Calculated properties

formula; symmetry; case; functional; remark; result
orthorhombic magnesium germanium nitride; Pna2_1, #33; [010] axis strained uniaxially by +3%; PBE; -; hole mass (harmonic mean over directions) 0.555 m_e
ordered Sn0.5Ge0.5S2; P-3m1, #164; -; rev-vdW-DF2; -; hole mass (harmonic mean over directions) 0.907 m_e
Cd4Te3Se; P-43m; +3.6% shear strain between [001] and [110]; PBEsol; -; "hole mass (harmonic mean over directions) 0.135 m_e; energy relative to the unstrained cell 2.665 meV/atom; shear stress 0.724 GPa"
CuY3S3TeSe; P-6; -; PBE; doubtful; hole mass (harmonic mean over directions) 2.081 m_e
ordered Hf0.5Zr0.5Cl4; P-1, #2; under biaxial strain of -1.2% in the (100) plane; optB88-vdW; doubtful; hole mass (harmonic mean over directions) 1.803 m_e
ordered InTe0.25Se0.25S0.5; -; freestanding sheet, uniaxial ΔL/L0 = -2% along the in-plane direction orthogonal to a shortest lattice vector; PBE; -; "hole mass (harmonic mean over directions) 0.288 m_e; energy relative to the unstrained cell 2.478 meV/atom; uniaxial stress, positive in tension -0.939 N/m"
trilithium arsenate (Li3AsO4); I4/mmm, #139; -; PBE+rVV10L; -; hole mass (harmonic mean over directions) 1.341 m_e
NaCl-type strontium selenide; -; under biaxial strain of +2% in the (001) plane; GLLB-SC; -; hole mass (harmonic mean over directions) 0.538 m_e
ordered AlP0.2As0.8; R3m, #160; -; PBEsol; -; hole mass (harmonic mean over directions) 0.273 m_e
ordered Ga0.5Al0.5BN2; P3m1, #156; under biaxial strain of -1.5% in the (0001) plane; PBEsol; -; "hole mass (harmonic mean over directions) 1.062 m_e; energy relative to the unstrained cell 7.190 meV/atom; mean in-plane stress, positive in tension -9.149 GPa"
jadeite (NaAlSi2O6); C2/c, #15; under biaxial strain of +0.75% in the (001) plane; mBJ; doubtful; hole mass (harmonic mean over directions) 3.528 m_e
K4AgAuBi2 intermetallic; C2/m, #12; under biaxial strain of -0.5% in the (100) plane; LAK; -; hole mass (harmonic mean over directions) 1.270 m_e
ordered Ge0.5Si0.5P; P3m1, #156; P = 0.5 GPa; rVV10; -; hole mass (harmonic mean over directions) 0.430 m_e
Sc3InN4; Cmmm; -; WC; -; hole mass (harmonic mean over directions) 0.428 m_e
BiPb2TaO6; Amm2; -; PBE; -; hole mass (harmonic mean over directions) 0.687 m_e
ordered GaTe0.75Se0.25; P3m1, #156; -; PBE+D3(BJ); doubtful: the gap is so narrow that the bands may be inverted; hole mass (harmonic mean over directions) 0.132 m_e
germanium diselenide (GeSe2); Fdd2, #43; -; r²SCAN; doubtful; hole mass (harmonic mean over directions) 1.789 m_e
lead titanium tin oxide PbTi2SnO6; P4/mmm, #123; -; PBE; -; hole mass (harmonic mean over directions) 0.346 m_e
zinc gallium aluminum oxide ZnGaAlO4; Imma, #74; under biaxial strain of +2.4% in the (001) plane; GLLB-SC; doubtful; hole mass (harmonic mean over directions) 1.646 m_e
SnGe3O8; Cmmm; -1.2% uniaxial strain along [010]; revPBE+D3(BJ); -; hole mass (harmonic mean over directions) 1.429 m_e
lead mercury zinc sulfide PbHgZn3S5; R3m, #160; -; LDA; -; hole mass (harmonic mean over directions) 0.615 m_e
ordered ZnSe0.5Te0.5; P3m1, #156; -; PBEsol; -; hole mass (harmonic mean over directions) 0.227 m_e
demicheleite-(Br) (BiSBr); Pnma; +2.25% uniaxial strain along [010], other dimensions held; PBE+D3(BJ); doubtful; hole mass (harmonic mean over directions) 0.802 m_e
indium monosulfide (InS); C2/m, #12; at the lattice parameters of InSe; PBE+D3(BJ); -; hole mass (harmonic mean over directions) 0.426 m_e